Relaxed structures from a DFT study of Fe on Si's site at the Si core of the basal 90° Shockley partial in SiC (P63mc)

They can include metastable forms and reference structures, such as a clean host or a free molecule. Learned potentials proposed many of the starting structures, and made any amorphous part.

The defect in the dipole's cell (C448FeSi447, charge +2, net moment 4 μB), relaxed in r2SCAN:
896
Lattice="19.5527 -20.1928 -1.5565 17.7566 20.1928 1.5522 0 0 12.3107" pbc="T T T"
Si 8.973 -2.384 -0.185
C 8.888 -5.5 -0.063
C 17.574 -17.964 -0.011
Si 19.37 -17.34 -0.007
C 19.452 -15.449 -0.009
Si 15.943 -14.787 -0.009
Si 21.243 -14.825 -0.01
C 15.97 -12.901 -0.01
C 21.282 -12.923 -0.012
Si 14.209 -12.264 -0.012
Si 19.513 -12.287 -0.011
Si 24.852 -12.317 -0.019
C 14.205 -10.395 -0.013
C 19.52 -10.396 -0.011
C 24.864 -10.404 -0.014
Si 12.43 -9.78 -0.016
Si 17.743 -9.763 -0.011
Si 23.083 -9.763 -0.011
Si 28.432 -9.772 -0.016
C 12.412 -7.91 -0.02
C 17.72 -7.871 -0.01
C 23.074 -7.85 -0.008
C 28.44 -7.841 -0.011
Si 8.882 -7.347 -0.036
Si 14.171 -7.276 -0.012
Si 19.489 -7.243 -0.009
Si 24.856 -7.212 -0.008
Si 30.233 -7.22 -0.015
C 14.131 -5.401 -0.008
C 19.437 -5.351 -0.006
C 24.829 -5.296 -0.002
C 30.258 -5.3 -0.017
Si 10.643 -4.883 -0.019
Si 5.405 -4.81 -0.021
Si 15.875 -4.746 -0.005
Si 21.2 -4.713 -0.007
Si 32.078 -4.7 -0.008
Si 26.618 -4.64 0.027
C 10.652 -3.053 -0.008
C 5.485 -2.925 -0.018
C 15.778 -2.854 0.003
C 21.091 -2.814 -0.008
C 32.157 -2.79 -0.01
Si 13.991 -2.252 0.005
Si 3.784 -2.238 0.012
Si 19.268 -2.2 -0.003
Si 24.661 -2.13 0.013
Si 30.376 -2.139 -0.015
C 13.792 -0.365 0.03
C 19.067 -0.314 0
C 35.986 -0.302 -0.006
C 26.574 -2.702 0.08
C 4.047 -0.346 0.073
Si 5.929 0.243 0.124
Si 11.994 0.23 0.073
Si 27.198 0.554 0.414
Si 9.406 0.205 1.203
C 8.069 -3.025 1.363
Si 25.091 0.541 1.424
C 8.969 2.095 1.414
C 20.225 -17.98 1.536
C 22.116 -15.468 1.531
C 16.806 -15.429 1.528
Si 23.919 -14.855 1.523
Si 18.587 -14.805 1.528
C 13.327 -12.873 1.527
C 18.622 -12.911 1.528
C 23.952 -12.943 1.522
Si 16.859 -12.275 1.527
Si 22.178 -12.299 1.526
C 11.55 -10.401 1.524
C 16.86 -10.394 1.527
C 22.189 -10.398 1.527
C 27.539 -10.415 1.522
Si 9.773 -9.797 1.521
Si 15.086 -9.769 1.526
Si 20.408 -9.764 1.529
Si 25.759 -9.765 1.525
C 9.764 -7.937 1.51
C 15.063 -7.888 1.525
C 20.391 -7.863 1.53
C 25.76 -7.84 1.53
Si 11.529 -7.318 1.525
Si 16.825 -7.253 1.529
Si 22.166 -7.232 1.53
Si 27.548 -7.205 1.532
C 6.253 -5.453 1.516
C 11.509 -5.459 1.529
C 16.774 -5.368 1.533
C 22.119 -5.333 1.532
C 27.556 -5.282 1.542
Si 8.027 -4.873 1.457
Si 13.242 -4.783 1.53
Si 18.528 -4.726 1.533
Si 23.891 -4.687 1.532
Si 29.382 -4.674 1.535
C 2.88 -2.87 1.543
C 13.169 -2.893 1.543
C 18.42 -2.831 1.538
C 23.782 -2.786 1.532
C 29.452 -2.77 1.54
Si 6.369 -2.357 1.527
Si 11.396 -2.308 1.527
Si 16.614 -2.216 1.544
Si 21.944 -2.18 1.532
Si 33.112 -2.181 1.535
C 21.713 -0.295 1.526
C 33.346 -0.283 1.516
Si 19.906 0.329 1.538
Si 35.157 0.339 1.533
Si 29.944 0.401 1.547
C 19.736 2.219 1.541
C 24.917 2.391 1.549
Si 5.18 2.794 1.546
Si 10.755 2.756 1.516
Si 16.161 2.822 1.547
Si 21.474 2.868 1.537
Si 31.866 2.905 1.549
C 5.246 4.695 1.536
C 10.69 4.658 1.531
C 16.074 4.712 1.543
C 21.403 4.749 1.542
C 31.922 4.786 1.544
Si 7.056 5.303 1.509
Si 12.472 5.313 1.54
Si 17.842 5.356 1.542
Si 23.148 5.412 1.544
Si 28.427 5.477 1.544
C 7.076 7.225 1.527
C 12.446 7.225 1.541
C 17.802 7.25 1.542
C 23.122 7.286 1.542
C 28.427 7.333 1.54
Si 10.655 7.848 1.538
Si 16.014 7.869 1.543
Si 21.342 7.891 1.542
Si 26.652 7.929 1.542
C 10.658 9.768 1.542
C 16.007 9.765 1.544
C 21.329 9.767 1.541
C 26.644 9.784 1.535
Si 14.229 10.4 1.544
Si 19.557 10.398 1.543
Si 24.866 10.389 1.538
C 14.248 12.31 1.546
C 19.569 12.288 1.545
C 24.864 12.254 1.534
Si 16.037 12.929 1.547
Si 21.345 12.901 1.542
C 16.088 14.826 1.549
C 21.385 14.782 1.543
Si 27.662 -2.115 1.594
C 11.158 -0.42 1.594
C 1.331 -0.317 1.553
C 16.406 -0.33 1.563
Si 3.145 0.302 1.569
Si 14.578 0.286 1.586
C 3.347 2.193 1.552
C 14.391 2.178 1.551
C 30.091 2.291 1.559
Si 26.659 3.016 1.584
C 26.667 4.862 1.565
Si 17.886 15.45 1.55
C 17.992 17.348 1.556
Si 16.244 17.993 1.554
C 28.191 -0.252 1.733
C 6.741 -0.522 1.76
C 8.274 -0.525 2.472
Si 8.806 -2.355 2.906
Si 8.881 -7.334 3.044
C 8.877 -5.476 3.02
Si 10.616 -4.827 3.049
Si 24.68 -2.132 3.04
C 24.396 -0.243 3.001
C 30.805 -0.245 3.046
Si 22.558 0.361 3.045
Si 7.942 2.717 2.972
C 7.954 4.639 3.027
C 17.569 -17.962 3.07
Si 19.365 -17.339 3.073
C 19.449 -15.448 3.069
Si 15.955 -14.772 3.066
Si 21.241 -14.824 3.067
C 15.978 -12.891 3.067
C 21.28 -12.922 3.065
Si 14.213 -12.264 3.066
Si 19.512 -12.287 3.067
Si 24.854 -12.319 3.059
C 14.207 -10.396 3.066
C 19.519 -10.396 3.067
C 24.865 -10.405 3.064
Si 12.433 -9.785 3.063
Si 17.742 -9.764 3.067
Si 23.083 -9.764 3.066
Si 28.433 -9.772 3.064
C 12.418 -7.92 3.059
C 17.72 -7.872 3.068
C 23.074 -7.85 3.068
C 28.441 -7.841 3.072
Si 14.174 -7.278 3.063
Si 19.489 -7.243 3.069
Si 24.855 -7.213 3.068
Si 30.233 -7.218 3.076
C 14.134 -5.402 3.065
C 19.437 -5.351 3.072
C 24.829 -5.297 3.068
C 30.258 -5.295 3.086
Si 5.406 -4.816 3.065
Si 15.875 -4.744 3.072
Si 21.2 -4.712 3.071
Si 32.083 -4.703 3.077
Si 26.617 -4.645 3.064
C 5.49 -2.939 3.074
C 10.574 -2.933 3.057
C 15.775 -2.851 3.08
C 21.091 -2.814 3.075
C 32.171 -2.801 3.084
C 26.567 -2.708 3.054
Si 3.779 -2.248 3.082
Si 13.981 -2.246 3.087
Si 19.271 -2.201 3.078
Si 30.405 -2.121 3.078
C 13.707 -0.364 3.142
C 3.963 -0.35 3.113
C 19.076 -0.314 3.081
C 35.987 -0.301 3.084
Si 5.761 0.24 3.148
Si 0.497 0.322 3.098
Si 17.261 0.313 3.091
Si 32.561 0.368 3.07
C 6.065 2.13 3.069
C 11.667 2.12 3.087
C 17.083 2.204 3.084
C 22.362 2.246 3.08
C 32.712 2.259 3.079
C 27.536 2.386 3.119
Si 2.485 2.83 3.095
Si 13.458 2.782 3.091
Si 18.834 2.844 3.08
Si 24.067 2.943 3.087
Si 34.49 2.877 3.079
Si 29.288 3.019 3.082
C 13.382 4.68 3.081
C 18.75 4.729 3.081
C 24.035 4.807 3.094
C 29.303 4.863 3.077
Si 9.76 5.275 3.066
Si 15.161 5.334 3.083
Si 20.505 5.376 3.081
Si 25.78 5.467 3.092
Si 31.076 5.451 3.08
C 9.759 7.205 3.075
C 15.125 7.238 3.082
C 20.468 7.262 3.081
C 25.77 7.324 3.084
Si 7.978 7.855 3.07
Si 13.335 7.857 3.082
Si 18.685 7.879 3.081
Si 23.993 7.912 3.082
Si 29.313 7.935 3.078
C 13.333 9.765 3.083
C 18.672 9.765 3.082
C 23.982 9.774 3.078
Si 11.553 10.411 3.082
Si 16.898 10.399 3.083
Si 22.209 10.395 3.08
C 11.567 12.338 3.086
C 16.915 12.299 3.085
C 22.214 12.273 3.08
Si 13.365 12.945 3.086
Si 18.697 12.919 3.085
Si 23.988 12.873 3.073
C 13.406 14.85 3.089
C 18.747 14.809 3.088
Si 20.534 15.429 3.085
Si 15.218 15.464 3.09
C 15.318 17.366 3.093
Si 18.903 17.979 3.097
Si 11.824 0.221 3.189
Si 27.867 0.577 3.372
Si 8.338 0.213 4.295
C 8.055 -3.004 4.496
Si 29.975 0.565 4.5
C 8.796 2.081 4.504
C 20.221 -17.979 4.612
Si 22.034 -17.36 4.614
C 22.115 -15.466 4.605
C 16.802 -15.431 4.607
Si 23.918 -14.853 4.598
Si 18.585 -14.806 4.608
C 13.325 -12.876 4.605
C 18.622 -12.912 4.607
C 23.951 -12.942 4.598
Si 16.859 -12.275 4.607
Si 22.177 -12.299 4.603
C 11.55 -10.403 4.602
C 16.86 -10.394 4.607
C 22.189 -10.398 4.605
C 27.538 -10.416 4.6
Si 9.773 -9.799 4.596
Si 15.086 -9.767 4.605
Si 20.408 -9.763 4.606
Si 25.759 -9.765 4.603
C 9.765 -7.94 4.583
C 15.063 -7.886 4.604
C 20.392 -7.861 4.608
C 25.758 -7.839 4.607
Si 11.528 -7.316 4.589
Si 16.824 -7.253 4.607
Si 22.168 -7.23 4.608
Si 27.542 -7.198 4.608
C 6.254 -5.46 4.597
C 11.507 -5.454 4.582
C 16.774 -5.368 4.61
C 22.126 -5.328 4.609
C 27.531 -5.26 4.615
Si 8.018 -4.864 4.556
Si 13.248 -4.794 4.604
Si 18.527 -4.727 4.611
Si 23.901 -4.683 4.606
Si 29.332 -4.622 4.608
C 2.882 -2.864 4.624
C 13.183 -2.915 4.614
C 18.419 -2.833 4.616
C 23.817 -2.768 4.604
C 29.323 -2.631 4.605
Si 11.415 -2.362 4.627
Si 6.373 -2.298 4.61
Si 16.615 -2.217 4.619
Si 21.96 -2.184 4.609
Si 33.117 -2.176 4.616
Si 27.379 -2.111 4.633
C 1.345 -0.317 4.647
C 16.419 -0.331 4.627
C 21.749 -0.295 4.603
C 33.344 -0.279 4.624
Si 14.602 0.288 4.642
Si 19.914 0.33 4.616
Si 35.151 0.341 4.626
Si 25.116 0.405 4.566
C 3.361 2.187 4.637
C 14.406 2.18 4.625
C 19.737 2.219 4.622
C 24.972 2.291 4.612
C 30.151 2.408 4.611
Si 10.686 2.683 4.6
Si 5.2 2.78 4.63
Si 16.168 2.825 4.623
Si 21.472 2.869 4.616
Si 26.669 3.012 4.62
Si 31.905 2.954 4.613
C 10.657 4.618 4.611
C 5.253 4.684 4.617
C 16.079 4.713 4.62
C 21.403 4.749 4.622
C 31.944 4.819 4.617
C 26.666 4.853 4.629
Si 7.063 5.29 4.589
Si 12.455 5.293 4.617
Si 17.844 5.357 4.62
Si 23.145 5.418 4.624
Si 28.43 5.473 4.618
C 7.079 7.218 4.605
C 12.438 7.214 4.618
C 17.803 7.251 4.62
C 23.12 7.289 4.623
C 28.427 7.33 4.618
Si 10.653 7.849 4.615
Si 16.015 7.87 4.62
Si 21.341 7.893 4.621
Si 26.652 7.929 4.62
C 10.658 9.768 4.62
C 16.008 9.765 4.621
C 21.328 9.767 4.619
C 26.643 9.783 4.613
Si 14.229 10.402 4.622
Si 19.556 10.398 4.621
Si 24.867 10.392 4.615
C 14.248 12.311 4.625
C 19.568 12.287 4.623
C 24.866 12.259 4.611
Si 16.038 12.929 4.625
Si 21.344 12.9 4.62
C 16.089 14.826 4.628
C 21.384 14.781 4.622
Si 17.887 15.451 4.628
C 17.993 17.35 4.636
Si 16.245 17.994 4.635
C 6.59 -0.403 4.689
C 26.854 -0.263 4.651
Si 3.172 0.297 4.671
C 11.027 -0.532 4.837
C 9.483 -0.553 5.513
Si 8.973 -2.384 5.971
C 17.562 -17.963 6.148
C 19.449 -15.45 6.147
Si 15.942 -14.786 6.144
Si 21.242 -14.825 6.146
C 15.97 -12.9 6.144
C 21.281 -12.923 6.144
Si 14.209 -12.263 6.144
Si 19.512 -12.288 6.145
Si 24.852 -12.317 6.136
C 14.205 -10.395 6.143
C 19.52 -10.396 6.145
C 24.863 -10.404 6.142
Si 12.43 -9.781 6.14
Si 17.743 -9.763 6.145
Si 23.082 -9.764 6.144
Si 28.432 -9.771 6.14
C 12.412 -7.911 6.136
C 17.721 -7.871 6.146
C 23.073 -7.852 6.146
C 28.439 -7.837 6.146
Si 8.882 -7.347 6.119
Si 14.171 -7.277 6.143
Si 19.489 -7.243 6.147
Si 24.853 -7.216 6.146
Si 30.229 -7.212 6.141
C 8.888 -5.5 6.092
C 14.131 -5.402 6.147
C 19.438 -5.351 6.149
C 30.249 -5.284 6.139
Si 10.643 -4.883 6.136
Si 5.405 -4.81 6.135
Si 15.875 -4.746 6.15
Si 21.202 -4.713 6.148
Si 32.071 -4.691 6.146
C 10.652 -3.053 6.147
C 5.485 -2.925 6.138
C 21.095 -2.813 6.149
C 32.139 -2.777 6.143
Si 30.353 -2.112 6.134
C 24.377 -0.259 6.148
C 30.616 -0.208 6.11
Si 32.487 0.384 6.138
Si 27.472 0.573 6.139
C 11.694 2.121 6.143
Si 7.953 2.72 6.092
Si 24.09 2.931 6.137
Si 29.298 3.004 6.145
C 7.958 4.642 6.126
Si 9.76 5.279 6.145
Si 7.977 7.855 6.147
Si 19.365 -17.341 6.151
C 24.823 -5.302 6.15
Si 26.609 -4.655 6.168
C 15.778 -2.855 6.158
C 26.548 -2.727 6.2
Si 13.99 -2.252 6.16
Si 3.784 -2.238 6.168
Si 19.271 -2.202 6.153
Si 24.671 -2.159 6.167
C 13.791 -0.365 6.184
C 4.047 -0.346 6.229
C 19.076 -0.314 6.158
C 35.984 -0.302 6.165
Si 11.994 0.23 6.228
Si 0.487 0.323 6.176
Si 17.25 0.312 6.169
Si 22.528 0.366 6.154
C 6.096 2.139 6.185
C 17.08 2.203 6.165
C 22.375 2.247 6.158
C 32.692 2.264 6.157
C 27.537 2.38 6.152
Si 13.47 2.794 6.154
Si 18.833 2.842 6.161
Si 34.482 2.875 6.16
C 13.386 4.687 6.156
C 18.749 4.728 6.16
C 24.044 4.792 6.159
C 29.299 4.85 6.158
Si 15.163 5.338 6.157
Si 20.504 5.375 6.16
Si 31.074 5.448 6.155
Si 25.788 5.455 6.167
C 9.759 7.207 6.153
C 15.126 7.239 6.158
C 20.467 7.261 6.16
C 25.773 7.315 6.16
Si 13.335 7.857 6.156
Si 18.684 7.879 6.16
Si 23.996 7.91 6.16
Si 29.313 7.933 6.157
C 13.334 9.764 6.159
C 18.673 9.765 6.16
C 23.984 9.772 6.155
Si 11.555 10.409 6.16
Si 16.898 10.399 6.161
Si 22.21 10.393 6.157
C 11.571 12.331 6.165
C 16.915 12.299 6.164
C 22.215 12.271 6.158
Si 13.366 12.945 6.166
Si 18.697 12.919 6.163
Si 23.989 12.87 6.152
C 13.409 14.85 6.171
C 18.747 14.81 6.166
Si 20.535 15.431 6.165
Si 15.219 15.465 6.169
C 15.321 17.366 6.174
Si 18.905 17.98 6.179
Si 5.929 0.243 6.28
Si 9.406 0.205 7.358
C 8.069 -3.026 7.518
Si 8.027 -4.874 7.612
C 27.921 -0.258 7.631
C 8.969 2.095 7.569
C 20.222 -17.981 7.691
Si 22.037 -17.364 7.694
C 22.115 -15.468 7.686
C 16.797 -15.431 7.684
Si 23.918 -14.855 7.678
Si 18.582 -14.807 7.684
C 13.328 -12.875 7.683
C 18.62 -12.912 7.683
C 23.951 -12.943 7.677
Si 16.857 -12.277 7.683
Si 22.177 -12.3 7.682
C 11.55 -10.404 7.68
C 16.859 -10.396 7.683
C 22.189 -10.398 7.683
C 27.538 -10.414 7.678
Si 9.773 -9.8 7.676
Si 15.085 -9.77 7.682
Si 20.408 -9.764 7.684
Si 25.759 -9.765 7.681
C 9.764 -7.938 7.665
C 15.063 -7.889 7.681
C 20.391 -7.863 7.686
C 25.759 -7.84 7.685
Si 11.529 -7.319 7.68
Si 16.824 -7.254 7.685
Si 22.166 -7.234 7.686
Si 27.544 -7.202 7.688
C 6.254 -5.454 7.671
C 11.509 -5.46 7.685
C 16.774 -5.369 7.688
C 22.12 -5.335 7.688
C 27.546 -5.275 7.696
Si 13.241 -4.783 7.685
Si 18.527 -4.727 7.689
Si 23.892 -4.693 7.69
Si 29.364 -4.66 7.689
C 2.88 -2.87 7.699
C 13.169 -2.893 7.698
C 18.419 -2.833 7.692
C 23.79 -2.787 7.693
C 29.409 -2.739 7.689
Si 6.369 -2.357 7.682
Si 11.396 -2.308 7.682
Si 16.613 -2.216 7.698
Si 21.948 -2.188 7.692
Si 33.091 -2.175 7.689
Si 27.591 -2.126 7.695
C 11.158 -0.42 7.749
C 1.333 -0.317 7.711
C 16.403 -0.331 7.715
C 21.732 -0.297 7.693
C 33.3 -0.276 7.685
Si 3.147 0.302 7.726
Si 14.576 0.286 7.74
Si 19.907 0.329 7.698
Si 35.138 0.342 7.696
Si 24.996 0.52 7.674
Si 29.85 0.46 7.654
C 3.347 2.193 7.709
C 14.39 2.178 7.706
C 19.744 2.219 7.699
C 24.971 2.333 7.697
C 30.069 2.32 7.693
Si 5.18 2.794 7.701
Si 10.755 2.756 7.671
Si 16.16 2.822 7.702
Si 21.48 2.871 7.698
Si 31.859 2.915 7.692
Si 26.71 2.983 7.735
C 5.246 4.694 7.692
C 10.69 4.658 7.687
C 16.074 4.712 7.698
C 21.407 4.748 7.699
C 26.673 4.836 7.701
C 31.919 4.79 7.696
Si 7.056 5.303 7.665
Si 12.471 5.314 7.695
Si 17.841 5.356 7.698
Si 23.153 5.404 7.702
Si 28.432 5.47 7.701
C 7.076 7.225 7.683
C 12.445 7.225 7.696
C 17.801 7.25 7.698
C 23.125 7.279 7.698
C 28.428 7.327 7.696
Si 10.655 7.848 7.694
Si 16.014 7.87 7.698
Si 21.344 7.889 7.698
Si 26.653 7.925 7.698
C 10.657 9.769 7.697
C 16.007 9.765 7.7
C 21.33 9.765 7.697
C 26.645 9.781 7.691
Si 14.229 10.401 7.7
Si 19.558 10.397 7.699
Si 24.867 10.388 7.693
C 14.248 12.311 7.704
C 19.57 12.287 7.7
C 24.865 12.253 7.689
Si 16.038 12.929 7.704
Si 21.346 12.9 7.698
C 16.088 14.827 7.708
C 21.385 14.782 7.699
Si 17.886 15.45 7.707
C 17.991 17.349 7.715
Si 16.243 17.994 7.713
C 6.742 -0.522 7.915
C 8.275 -0.526 8.627
Si 8.806 -2.355 9.061
Si 7.942 2.717 9.128
C 17.56 -17.963 9.222
Si 19.362 -17.34 9.226
C 19.446 -15.449 9.224
Si 15.948 -14.779 9.225
Si 21.239 -14.824 9.223
C 15.973 -12.897 9.223
C 21.279 -12.923 9.221
Si 14.21 -12.267 9.224
Si 19.51 -12.288 9.222
Si 24.854 -12.319 9.214
C 14.207 -10.399 9.222
C 19.519 -10.397 9.223
C 24.865 -10.405 9.219
Si 12.433 -9.786 9.218
Si 17.742 -9.765 9.223
Si 23.083 -9.763 9.222
Si 28.432 -9.77 9.219
C 12.418 -7.921 9.214
C 17.72 -7.873 9.224
C 23.075 -7.85 9.224
C 28.438 -7.837 9.227
Si 8.881 -7.335 9.199
Si 14.173 -7.278 9.218
Si 19.488 -7.244 9.225
Si 24.857 -7.213 9.224
Si 30.23 -7.215 9.229
C 8.877 -5.476 9.175
C 14.134 -5.403 9.22
C 19.437 -5.353 9.228
C 24.831 -5.296 9.226
C 30.25 -5.29 9.237
Si 5.406 -4.816 9.22
Si 10.616 -4.827 9.205
Si 15.874 -4.744 9.227
Si 21.2 -4.715 9.227
Si 32.072 -4.696 9.23
Si 26.619 -4.637 9.23
C 5.491 -2.939 9.229
C 10.574 -2.934 9.212
C 15.774 -2.851 9.235
C 21.089 -2.818 9.229
C 32.141 -2.783 9.235
C 26.575 -2.687 9.228
Si 3.78 -2.248 9.237
Si 13.981 -2.246 9.242
Si 19.268 -2.202 9.232
Si 24.69 -2.158 9.216
Si 30.354 -2.137 9.237
C 19.066 -0.316 9.23
C 24.441 -0.263 9.212
C 35.981 -0.301 9.236
C 30.622 -0.231 9.202
Si 17.256 0.312 9.242
Si 22.544 0.364 9.23
Si 32.499 0.387 9.221
C 6.066 2.13 9.224
C 11.667 2.12 9.242
C 17.082 2.204 9.238
C 22.382 2.245 9.235
C 32.679 2.264 9.236
Si 13.457 2.782 9.246
Si 18.833 2.845 9.235
Si 34.476 2.876 9.235
Si 29.273 3.01 9.243
C 7.954 4.639 9.182
C 13.381 4.68 9.236
C 18.749 4.729 9.235
C 24.048 4.787 9.243
C 29.307 4.858 9.238
Si 9.76 5.275 9.221
Si 15.16 5.335 9.238
Si 20.504 5.376 9.236
Si 31.074 5.449 9.237
C 9.758 7.205 9.231
C 15.124 7.238 9.237
C 20.467 7.262 9.236
C 25.776 7.306 9.238
Si 7.977 7.856 9.225
Si 13.334 7.858 9.237
Si 18.684 7.879 9.236
Si 23.998 7.906 9.236
Si 29.313 7.93 9.236
C 13.332 9.766 9.239
C 18.673 9.765 9.237
C 23.985 9.769 9.232
Si 11.552 10.413 9.237
Si 16.898 10.399 9.238
Si 22.212 10.392 9.235
C 11.565 12.342 9.24
C 16.916 12.299 9.241
C 22.216 12.271 9.235
Si 13.362 12.95 9.241
Si 18.698 12.919 9.24
Si 23.989 12.872 9.228
C 18.748 14.809 9.243
C 13.4 14.858 9.244
Si 20.535 15.428 9.241
Si 15.213 15.468 9.245
C 15.304 17.373 9.249
C 3.966 -0.35 9.268
C 13.706 -0.364 9.296
Si 5.763 0.24 9.303
Si 11.823 0.221 9.344
Si 0.495 0.322 9.252
C 27.543 2.425 9.274
Si 24.099 2.925 9.266
Si 25.797 5.443 9.25
Si 18.903 17.979 9.253
Fe 27.885 0.512 9.526
Si 8.338 0.213 10.45
C 9.765 -7.94 10.737
Si 11.528 -7.316 10.744
C 11.507 -5.454 10.737
Si 8.018 -4.864 10.711
C 8.055 -3.005 10.652
C 21.712 -0.3 10.749
C 8.796 2.081 10.659
Si 7.063 5.29 10.744
C 20.221 -17.979 10.763
Si 22.034 -17.36 10.767
C 22.115 -15.466 10.76
C 16.801 -15.433 10.763
Si 23.918 -14.853 10.753
Si 18.584 -14.807 10.764
C 13.323 -12.883 10.762
C 18.621 -12.913 10.762
C 23.951 -12.942 10.753
Si 16.857 -12.277 10.762
Si 22.177 -12.299 10.758
C 11.55 -10.403 10.757
C 16.859 -10.395 10.762
C 22.189 -10.398 10.76
C 27.538 -10.416 10.755
Si 9.773 -9.8 10.75
Si 15.085 -9.768 10.76
Si 20.408 -9.763 10.761
Si 25.759 -9.764 10.759
C 15.062 -7.886 10.759
C 20.392 -7.862 10.763
C 25.758 -7.838 10.763
Si 16.824 -7.253 10.762
Si 22.168 -7.231 10.764
Si 27.541 -7.195 10.767
C 6.254 -5.46 10.753
C 16.773 -5.369 10.765
C 22.126 -5.33 10.766
C 27.531 -5.256 10.778
Si 13.248 -4.794 10.759
Si 18.526 -4.727 10.767
Si 23.902 -4.685 10.767
Si 29.335 -4.632 10.771
C 2.882 -2.864 10.778
C 13.184 -2.915 10.77
C 18.417 -2.833 10.77
C 23.815 -2.778 10.763
C 29.335 -2.662 10.777
Si 11.415 -2.362 10.782
Si 6.373 -2.298 10.765
Si 16.614 -2.216 10.774
Si 21.954 -2.185 10.764
Si 33.107 -2.178 10.766
Si 27.42 -2.085 10.827
C 6.591 -0.403 10.845
C 1.347 -0.317 10.799
C 16.416 -0.33 10.78
C 33.313 -0.279 10.756
Si 3.174 0.297 10.824
Si 14.601 0.288 10.797
Si 19.899 0.328 10.764
Si 35.141 0.341 10.769
Si 25.197 0.407 10.777
Si 29.978 0.551 10.754
C 3.362 2.187 10.792
C 14.405 2.18 10.779
C 19.736 2.219 10.771
C 24.984 2.287 10.789
C 30.111 2.378 10.79
Si 10.686 2.683 10.755
Si 5.2 2.78 10.784
Si 16.167 2.825 10.777
Si 21.473 2.869 10.775
Si 31.885 2.942 10.784
Si 26.693 2.977 10.817
C 10.657 4.618 10.766
C 5.254 4.684 10.772
C 16.078 4.713 10.775
C 21.404 4.749 10.772
C 26.672 4.838 10.799
C 31.93 4.807 10.777
Si 12.454 5.293 10.772
Si 17.844 5.357 10.775
Si 23.148 5.416 10.776
Si 28.43 5.461 10.785
C 7.079 7.218 10.76
C 12.437 7.214 10.774
C 17.803 7.251 10.775
C 23.121 7.287 10.772
C 28.429 7.323 10.777
Si 10.653 7.849 10.77
Si 16.015 7.87 10.775
Si 21.342 7.892 10.774
Si 26.654 7.922 10.776
C 10.657 9.769 10.774
C 16.007 9.766 10.776
C 21.329 9.767 10.774
C 26.644 9.778 10.767
Si 14.229 10.403 10.776
Si 19.557 10.397 10.776
Si 24.868 10.389 10.77
C 14.248 12.313 10.778
C 19.569 12.287 10.778
C 24.866 12.257 10.766
Si 16.038 12.931 10.779
Si 21.345 12.9 10.775
C 16.087 14.828 10.782
C 21.384 14.78 10.777
Si 17.886 15.451 10.783
C 17.99 17.351 10.789
Si 16.24 17.995 10.788
C 11.028 -0.532 10.993
C 27.016 -0.248 11.039
C 9.484 -0.553 11.669
Si 7.953 2.72 12.247
C 24.289 -0.261 12.26
C 30.648 -0.236 12.271
Si 0.488 0.323 12.323
Si 17.248 0.312 12.323
Si 22.521 0.353 12.286
Si 32.511 0.377 12.298
C 6.096 2.139 12.34
C 11.694 2.121 12.298
C 17.078 2.204 12.318
C 22.363 2.244 12.305
C 32.693 2.258 12.315
Si 13.47 2.794 12.31
Si 18.832 2.842 12.314
Si 24.074 2.942 12.308
Si 34.483 2.874 12.317
C 7.958 4.642 12.282
C 13.386 4.687 12.312
C 18.749 4.728 12.313
C 24.036 4.805 12.308
C 29.295 4.83 12.325
Si 9.76 5.279 12.301
Si 15.163 5.338 12.312
Si 20.505 5.375 12.313
Si 31.065 5.438 12.319
Si 25.786 5.455 12.326
C 9.759 7.207 12.308
C 15.127 7.239 12.314
C 20.468 7.262 12.313
C 25.772 7.317 12.316
Si 7.977 7.855 12.302
Si 13.335 7.857 12.311
Si 18.684 7.879 12.314
Si 23.995 7.909 12.313
Si 29.313 7.933 12.313
C 13.334 9.764 12.313
C 18.672 9.765 12.315
C 23.983 9.772 12.309
Si 11.555 10.408 12.313
Si 16.898 10.399 12.316
Si 22.21 10.393 12.313
C 11.571 12.33 12.317
C 16.915 12.299 12.318
C 22.215 12.271 12.313
Si 13.365 12.946 12.318
Si 18.697 12.919 12.317
Si 23.989 12.869 12.307
C 18.747 14.81 12.32
C 13.407 14.852 12.32
Si 20.535 15.431 12.319
Si 15.217 15.466 12.322
C 15.314 17.369 12.325
Si 18.905 17.98 12.332
C 27.518 2.366 12.385
Si 29.26 2.969 12.35
